{"formula": "ordered K0.5Li0.5I", "sg": "P4/mmm", "xc": "PBEsol", "remark": "doubtful: the cell and its end members may not have kept one structure", "energy of mixing from KI and LiI in the Fm-3m structure [meV/atom]": 107.2}